r2SCAN gives the (100) surface of GaIn$_{4}$P$_{4}$Sb (Imm2) (film thickness 4.2 Å) a surface energy per unit area of 0.52 J/m².
BEEF-vdW predicts that the (100) surface of CrB-type BTa (film thickness 8.2 Å) (remark: doubtful: it includes the strain energy of another functional's geometry) has a surface energy per unit area of 4.37 J/m².